Calculated properties

Within r2SCANh, cubic BaSrMgMoO$_6$ in F-43m, no. 216 is found to have a calculated direct gap E$_g$,dir of 3.335 eV.

tetragonal AgCdAsS$_4$ in I-4, no. 82 was studied in GW (G0W0@r2SCAN), where its calculated direct gap E$_g$,dir equals 2.716 eV.

rhombohedral CsAg$_2$RhF$_6$ in R-3, no. 148 (uniaxially strained by +0.8% along [11-20]) was studied in DFT (PBEsol), where its calculated direct gap E$_g$,dir equals 1.601 eV.

Within hybrid DFT (HSE06), K2Li2TiSe4 in C2/m is found to have a calculated direct gap E$_g$,dir of 1.071 eV.

rhombohedral HgAlSbTe in R3m, no. 160 was studied in hybrid DFT (HSE06), where its calculated direct gap E$_g$,dir equals 0.876 eV.

Within hybrid DFT (HSE06), trigonal InAl$_3$As$_4$ in P3m1, no. 156 is found to have a calculated direct gap E$_g$,dir of 1.833 eV.

Within hybrid DFT (HSE06), monoclinic Ge$_2$Si$_3$ in Cm, no. 8 is found to have a calculated direct gap E$_g$,dir of 1.391 eV.

MgO in Fm-3m (+1.2% biaxial strain in the (110) plane) was studied in DD-r2SCANH, where its calculated direct gap E$_g$,dir equals 8.202 eV. Experimentally, unstrained MgO (cubic, Fm-3m) has a band gap of 7.5 eV.

Within DFT (LDA), cubic PbSiO$_3$ in Pm-3m, no. 221 is found to have a calculated direct gap E$_g$,dir of 3.074 eV.

Within r2SCAN+D4, rock-salt GaN ((110) plane strained biaxially by +4.5%) is found to have a calculated direct gap E$_g$,dir of 2.168 eV. When unstrained GaN (wurtzite, P63mc) is measured, the band gap is 3.42 eV.

Within rev-vdW-DF2, GeSiC2 in P-6m2 is found to have a calculated direct gap E$_g$,dir of 1.591 eV.

orthorhombic Ag$_2$GeSiS$_4$ in Fmm2, no. 42 was studied in hybrid DFT (HSE06), where its calculated direct gap E$_g$,dir equals 2.100 eV and its hole effective mass (harmonic mean over directions) equals 0.672 m₀.